[GGA-PBE] ordered Sn0.2Ge0.8Te (Cm) (remark: doubtful: the gap is so narrow that the bands may be inverted): hole mass (harmonic mean over directions) = 0.066 m_e
[DFT-LDA] TiSnGe4Si2O16 (Pmm2): hole mass (harmonic mean over directions) = 1.364 m_e
[GGA-PBE] ordered Ge1.5Si1.5N4 (C2), boron atom occupying a germanium lattice site (site 1 of 2), site fraction 1/6: net spin moment of the cell = 1 μB, largest spin moment on one atom = 0.080 μB
[GGA-PBE] Ga2Al2N2AsP (P2), neutral gallium on the phosphorus site, supercell size: 32 atoms, reference: pure elements: defect formation energy = 1.62 eV
[BLYP] Pb4SnS2Te3 (R-3m), (11-20) facet, 4.4 Å thick film (remark: doubtful: it includes the strain energy of another functional's geometry): surface energy = 0.06 J/m2
[GGA-PBE] zinc-blende iron mononitride (F-43m), (110) facet, 9.0 Å thick film (remark: doubtful): mean distance to the nearest neighbour = 1.805 Å, distance between the film's outermost nuclei = 7.650 Å, shortest distance between two atoms = 1.762 Å
[HSE] ordered Cd0.5Hg0.5Se0.5Te0.5 (R3m): calculated smallest direct gap = 0.169 eV
[PBE0] ordered WS1.5Te0.5 (P3m1): calculated widest gap near the Fermi level = 1.722 eV, calculated gap between filled and empty levels = 1.722 eV
[PET-OMAD-S (machine-learned potential)] ordered AgBr0.25Cl0.75 (Pm-3m): shear modulus (Hill average) = 8.74 GPa, Young's modulus (Hill average) = 24.91 GPa, energy of mixing from AgBr and AgCl in the Fm-3m structure = 4.519 meV/atom, Poisson's ratio (Hill average) = 0.425, longitudinal speed of sound in a polycrystal = 3.298 km/s, transverse speed of sound in a polycrystal = 1.194 km/s
[DFT-LDA] CdAl2S2O2 (Imma) (remark: doubtful: it includes the strain energy of another functional's geometry): energy of formation = -1.73 eV/atom
[GGA-PBE] TaNbN (P31m), neutral Nb-on-Ta antisite, 27-atom cell, from the pure elements: defect formation energy = -0.06 eV
[HSE] carbon, substitutional nitrogen in a sheet, +1.5% in-plane biaxial strain, 5.56% N doping (remark: doubtful: the k-mesh, or the interpolation on it, may be too coarse): net spin moment of the cell = 0.000 μB, largest spin moment on one atom = 0.001 μB
[GGA-PBE] Na2Sr6BiSbO12 (R-3): volume = 15.4 Å³/atom
[GGA-PBEsol] PtNiSi2, (010) film, about 12 Å thick (on the ordered crystal's own axes), with Ir for the outermost Pt: mean distance to the nearest neighbour = 2.297 Å, height between the outermost atoms = 10.26 Å, distance from a replaced site to the nearest atom of the rest of the film = 2.302 Å
[GGA-PBE] InNbSi2 (R3m), (11-20) facet, 6.9 Å thick film: density of states within about 0.2 eV of the Fermi level = 0.490 states/eV per atom
[GGA-PBEsol] PdSeS (Pca2_1) (remark: doubtful): shear modulus (Hill average) = 24.73 GPa, Young's modulus (Hill average) = 63.01 GPa, Poisson's ratio (Hill average) = 0.274, longitudinal speed of sound in a polycrystal = 3.606 km/s, transverse speed of sound in a polycrystal = 2.012 km/s, elastic Debye temperature = 246.9 K
[r²SCAN] ordered In0.6Ga0.4P (I-4m2), (100) facet, 4.1 Å thick film: electron affinity = 3.89 eV
[GGA-PBE] low cristobalite (silica), (100) facet, 7.6 Å thick film: ionization energy = 7.99 eV; vs experiment: SiO2 (amorphous): ionisation energy = 9.4 eV
[r²SCAN] InAlN2 (Cm) (remark: doubtful): hole mass (harmonic mean over directions) = 0.576 m_e
[r2SCAN0] paraelectric antimony sulfoiodide (Pnma), silicon atom occupying an antimony lattice site, site fraction 1/8: calculated widest gap near the Fermi level = 2.711 eV, calculated gap between filled and empty levels = 2.711 eV, net spin moment of the cell = 1 μB, largest spin moment on one atom = 0.281 μB; vs experiment: undoped SbSI (paraelectric, Pnma): optical gap = 1.95 eV (300 K, optical absorption edge)
[HSE] 1T-HfSe2 (P-3m1), sheet, 1 layer: electron affinity = 4.79 eV
[GGA-PBEsol] rutile (titanium dioxide), (110) facet, 6.5 Å thick film: calculated smallest direct gap = 2.401 eV; vs experiment: bulk TiO2 (rutile, P42/mnm): smallest direct gap = 3.2 eV
[r²SCAN] Nb5C2N3 (Cm), Ta substituting for Nb (site 3 of 5), 1 in 15: density of states within about 0.4 eV of the Fermi level = 0.430 states/eV per atom
[PBE+D3] α-copper indium diselenide, (110) facet, 4.1 Å thick film: electron affinity = 3.92 eV; vs experiment: CuInSe2 (I-42d): electron affinity = 4.6 eV